Simulation summary

r2SCAN and r2SCAN+rVV10 predicts that NbOBr2 (space group C2) has a refractive indices for light polarised (at θ = 75° from z and φ = 0° from x) of 2.045, a refractive indices for light polarised (along b) of 2.303 and a refractive indices for light polarised (along c) of 2.607.
r²SCAN predicts that Sr$_3$Pd$_2$O$_6$ (space group No. 15) (at 300 K) has a lattice thermal conductivity (a) of 5.5 W/(m K), a lattice thermal conductivity (b) of 3.8 W/(m K) and a lattice thermal conductivity (c) of 5.8 W/(m K).